monoclinic Ta$_{2}$FePt$_{6}$ (C2/m) was studied in r2SCAN meta-GGA, where its net spin moment equals 0.0 μ_B/atom.

Within r2SCAN meta-GGA, tetragonal YPdIn$_{2}$ (I4mm) is found to have a NN Pd–In separation of 2.74 Å and a NN Y–Pd separation of 2.98 Å.

Np2AsH2S (P-3m1) was studied in r2SCAN meta-GGA, where its size of the spin moment per neptunium atom with spin-orbit interaction included equals 2.83 μB.

monoclinic HfZrO (P2$_{1}$/c) was studied in r2SCAN meta-GGA, where its stiffness coefficient c$_{44}$ equals 111 GPa, its stiffness coefficient c$_{55}$ equals 116 GPa, its stiffness coefficient c$_{66}$ equals 110 GPa, its stiffness coefficient c$_{15}$ equals -1.0 GPa, its stiffness coefficient c$_{25}$ equals -1.1 GPa and its stiffness coefficient c$_{35}$ equals 1.9 GPa.

orthorhombic ScRhAl (Pnma) was studied in r2SCAN meta-GGA, where its ρλ along the worst axis equals 44.8 ×10⁻¹⁶ Ω m².

Within r2SCAN meta-GGA, trigonal TaNbC (P3m1) is found to have a stiffness coefficient c$_{11}$ of 462 GPa, a stiffness coefficient c$_{12}$ of 162 GPa, a stiffness coefficient c$_{13}$ of 135 GPa, a stiffness coefficient c$_{33}$ of 488 GPa, a stiffness coefficient c$_{44}$ of 110 GPa and a stiffness coefficient c$_{14}$ of -43.1 GPa.

Within r2SCAN meta-GGA, cubic Np$_{3}$PuO$_{8}$ (Pm$\bar{3}$m) is found to have a μ$_{0M}$ of 0.51 T.

hexagonal Co (cobalt metal) (P6/mmm) was studied in r2SCAN meta-GGA, where its Im ε$_{inter}$ at ħω = 0.5 eV equals 27, its Im ε$_{inter}$ at ħω = 0.75 eV equals 39, its Im ε$_{inter}$ at ħω = 1 eV equals 37, its Im ε$_{inter}$ at ħω = 1.25 eV equals 39, its Im ε$_{inter}$ at ħω = 1.5 eV equals 45 and its Im ε$_{inter}$ at ħω = 2 eV equals 28.